Computed values

1. NbW, (010) film, about 11 Å thick ({100} on the underlying cubic axes): r²SCAN electron work function 3.89 eV
2. ZrPt2Se4Te2 in P3m1: rev-vdW-DF2 density of states within about 0.4 eV of the Fermi energy 0.280 states/eV per atom
3. Li2PbGeCl6 in R3, Ni dopant on a Li site (site 1 of 2), substituted fraction x = 1/6: GGA-PBEsol calculated widest DOS gap near the Fermi level E_F 0.865 eV, calculated E_LUMO − E_HOMO 0.000 eV
4. Cu2ZnSiS2Te2 in Fmm2: r²SCAN calculated widest DOS gap near the Fermi level E_F 0.419 eV, calculated E_LUMO − E_HOMO 0.419 eV
5. Ti4InGeN2 in P-6m2, (11-20) surface plane, 4.5 Å thick film: HSE06 electron work function 3.50 eV
6. Ti3Nb2C2N3 in I4/mmm, O dopant on a N site (next to 2 Nb and 4 Ti), substituted fraction x = 1/15: r2SCAN+D3(BJ)-ATM density of states within about 0.4 eV of the Fermi energy 0.375 states/eV per atom
7. BaB2VO6 in R-3, Hg dopant on a B site, substituted fraction x = 1/8: GGA-PBEsol density of states within about 0.4 eV of the Fermi energy 0.241 states/eV per atom, degree of spin polarisation around E_F 93.42 %, net spin magnetic moment per cell 3 Bohr magnetons, largest single-site spin moment (m_max) 0.913 Bohr magnetons
8. BaVN3 in Cmcm, (100) surface plane, 8.5 Å thick film: MS0 density of states within about 0.2 eV of the Fermi energy 0.294 states/eV per atom, degree of spin polarisation around E_F 13.45 %, largest single-site spin moment (m_max) 0.929 Bohr magnetons